{"compound": "orthorhombic PtBa2O3", "space_group": "No. 44", "system": "gap: HSE06, wavelength: 589, thickness: 500", "method": "an independent-particle absorption spectrum (r²SCAN, shifted to HSE06's gap)", "computed absorption onset offset E_onset − E_g [eV]": 0.60, "n(589 nm)": 2.43, "optical anisotropy Δn (589 nm)": 0.311}
{"compound": "triclinic V2Ca2O7", "space_group": "No. 2", "system": "gap: HSE06, wavelength: 589, thickness: 500", "method": "an independent-particle absorption spectrum (r²SCAN, shifted to HSE06's gap)", "computed absorption onset offset E_onset − E_g [eV]": 0.11, "n(589 nm)": 2.05, "optical anisotropy Δn (589 nm)": 0.099}
{"compound": "Hg2GeSe4", "space_group": "I-4", "system": "gap: HSE06, wavelength: 589, thickness: 500", "method": "an independent-particle absorption spectrum (r²SCAN+rVV10, shifted to HSE06's gap)", "computed absorption onset offset E_onset − E_g [eV]": 0.05, "n(589 nm)": 3.39, "optical anisotropy Δn (589 nm)": 0.112}
{"compound": "orthorhombic Y2TiO5", "space_group": "Pnma", "system": "gap: HSE06, wavelength: 589, thickness: 500", "method": "an independent-particle absorption spectrum (r²SCAN, shifted to HSE06's gap)", "computed absorption onset offset E_onset − E_g [eV]": 0.17, "n(589 nm)": 2.00, "optical anisotropy Δn (589 nm)": 0.016}
{"compound": "rhombohedral PtCaF6", "space_group": "No. 148", "system": "gap: HSE06, wavelength: 589, thickness: 500", "method": "an independent-particle absorption spectrum (r²SCAN, shifted to HSE06's gap)", "computed absorption onset offset E_onset − E_g [eV]": 0.08, "n(589 nm)": 1.60, "optical anisotropy Δn (589 nm)": 0.020}
{"compound": "chalcopyrite MgSiAs2", "space_group": "I-42d", "system": "gap: HSE06, wavelength: 589, thickness: 500", "method": "an independent-particle absorption spectrum (r²SCAN, shifted to HSE06's gap)", "computed absorption onset offset E_onset − E_g [eV]": 0.77, "n(589 nm)": 3.31, "optical anisotropy Δn (589 nm)": 0.086}
{"compound": "monoclinic CrBiSb14Te24", "space_group": "No. 8", "system": "gap: HSE06, wavelength: 589, thickness: 500", "method": "an independent-particle absorption spectrum (r²SCAN+rVV10, shifted to HSE06's gap)", "computed absorption onset offset E_onset − E_g [eV]": 0.27, "n(589 nm)": 5.90, "optical anisotropy Δn (589 nm)": 1.721}
{"compound": "orthorhombic VMg2BiO6", "space_group": "No. 63", "system": "gap: HSE06, wavelength: 589, thickness: 500", "method": "an independent-particle absorption spectrum (r²SCAN, shifted to HSE06's gap)", "computed absorption onset offset E_onset − E_g [eV]": 0.01, "n(589 nm)": 2.05, "optical anisotropy Δn (589 nm)": 0.062}
{"compound": "MgBeSe2", "space_group": "I-42d", "system": "gap: HSE06, wavelength: 589, thickness: 500", "method": "an independent-particle absorption spectrum (r²SCAN, shifted to HSE06's gap)", "computed absorption onset offset E_onset − E_g [eV]": 0.59, "n(589 nm)": 2.31, "optical anisotropy Δn (589 nm)": 0.010}